DFT results

According to r²SCAN, TiCoRhSi (space group Cmmm) (at 5 GPa) has a density of states within about 0.4 eV of the Fermi level of 0.592 states/eV per atom. According to MS2, tetragonal Rh1 Ti3 W2 (space group I4/mmm) (I4/mmm order with 67% unlike pairs) has a density of states within about 0.4 eV of the Fermi level of 0.924 states/eV per atom. At the AM05 level, trigonal Co1 Ge4 Ni4 Ru2 (space group P3m1) shows a density of states within about 0.4 eV of the Fermi level of 0.825 states/eV per atom. According to rev-vdW-DF2, trigonal S2 Se6 Sn3 W1 (space group P3m1) has a density of states within about 0.4 eV of the Fermi level of 0.387 states/eV per atom. According to GGA-PBEsol, TaNb10 (space group C2/m) (at 10 GPa) has a density of states within about 0.4 eV of the Fermi level of 1.308 states/eV per atom. According to HSE06, Hf3Mn3Ru4Ir2 (space group P4/mmm) has a density of states within about 0.4 eV of the Fermi level of 0.396 states/eV per atom, a spin polarisation near the Fermi level of 51.66 % and a largest spin moment on one atom of 4.242 μB. According to GGA-PBEsol, ZrTiTa2Si4Ge4 (space group Pmm2) has a density of states within about 0.4 eV of the Fermi level of 0.511 states/eV per atom. According to LDA, orthorhombic Al5 Cu1 Mn2 (space group Amm2) has a density of states within about 0.4 eV of the Fermi level of 0.505 states/eV per atom, a spin polarisation near the Fermi level of -13.45 % and a largest spin moment on one atom of 2.123 μB. According to GGA-PBEsol, W10O29 (space group P2/m) (+1.2% shear strain between [001] and [010]) has a density of states within about 0.4 eV of the Fermi level of 0.117 states/eV per atom and a shear stress of 0.735 GPa. At the r²SCAN+D3(BJ) level, Hf2Zr2Se7Te (space group Cm) (at 3 GPa) shows a density of states within about 0.4 eV of the Fermi level of 0.134 states/eV per atom. At the GGA-PBEsol level, triclinic Cd1 Cu2 Sn1 Te4 (space group P1) (remark: doubtful: it relaxed to a cell whose proportions differ from the given one's by over 8%) shows a density of states within about 0.4 eV of the Fermi level of 0.327 states/eV per atom and an energy relative to the I-42m order of 44.30 meV/atom. At the r²SCAN level, CoNiAu2Sn8 (space group Cmmm) shows a density of states within about 0.4 eV of the Fermi level of 0.441 states/eV per atom and an energy relative to the I4/mmm order of -1.166 meV/atom.